Calculated properties

Within PBE0-D3(BJ), the gas-phase reaction W(C6H6)2 → W(C6H6) + C6H6 is found to have a reactant W-C distance to the leaving group of 2.266 Å, a cumulative Wiberg-Mayer bond order of the leaving ligand to the remaining fragment of 2.13, a net charge on the dissociating ligand in the undissociated reactant from Bader analysis of -0.55 e and a vertical electronic dissociation energy (unrelaxed fragments) of 428 kJ/mol.